amorphous InGaZnO_x (In/Ga/Zn molar ratio 10/1/1), O atom (bonded to 2 In and 1 Ga; 1.98 Å from the defect) at interstitial H (charge +1; as a hydroxyl; nearest metals In at 2.6 Å, Ga at 2.7 Å, In at 2.7 Å, In at 3.3 Å and In at 3.4 Å) by HSE06 on r2SCAN geometries (remark: such values missed their lab check; a learned potential made the glass; includes a lasting rearrangement of the glass) -> ¹⁷O QCC (C_Q) 3.67 MHz
rutile TiO2 (P42/mnm, No. 136), Pt on the Ti site (Pt_Ti), charge +2, spin 1, about C1 symmetry, nucleus: Pt with 6 O at 1.91 to 1.97 Å, part of the defect, 1.91 Å from the atom with the most spin by r2SCAN on HSE06 geometries (remark: transition-metal guests' couplings missed their lab check; much of the isotropic part may be the PAW potential's error; the orbital term is left out, and may be large; in a test radical the isotropic part was over 25% off the all-electron value) -> isotropic ¹⁹⁵Pt hyperfine coupling constant A_iso -392 MHz
clean tantalum (110) surface, ordered monolayer of the carboxylic acid C3H6O2 (R-COOH → RCOO* + ½ H2, R = ethyl) by BEEF-vdW on rev-vdW-DF2 geometries (remark: this kind of calculation missed its lab check; at one density or more, a carboxylate has bent over, and binds through its carbon too) -> surface density that minimises the energy per adsorbed molecule (3.72, 4.35 and 5.21 compared) 3.72 molecules/nm²
non-crystalline In-Ga oxide of metal composition In:Ga = 1:1, O atom (bonded to 2 In and 1 Ga; 3.55 Å from the defect) at an O vacancy (charge +2; the missing O was bonded to 1 In and 3 Ga; nearest metals Ga at 2.2 Å, Ga at 2.3 Å, Ga at 2.3 Å, In at 2.7 Å and Ga at 3.0 Å) by r²SCAN (remark: not checked against measurements; a learned potential made the glass; without the cell's charged background, about 0.2 eV higher per unit of positive charge; with the core hole its sign may differ) -> initial-state O 1s binding energy relative to the average for oxygen in the defect-free film -0.15 eV, initial-state oxygen 1s core-electron binding energy minus that of the same atom without the defect 0.28 eV